With PBE, we obtain for the Fe-Co-Ni compound FeCo6Ni5 in P3m1, no. 156 an electronic density of states near the Fermi level (within about 0.4 eV) of 1.052 states/eV per atom, a spin polarization around the Fermi energy of -60.34 % and a max. atomic spin moment ms of 2.497 Bohr magnetons.
Calculations on the Ti-W-Cu compound TiWCu2 in P4mm, no. 99 with SevenNet-0 (machine-learned potential) (remark: doubtful: it relaxed to a cell whose proportions differ from the given one's by over 8%) yield a minimum optical phonon frequency ω_min at the Γ point (imaginary modes negative) of 128.1 cm-1.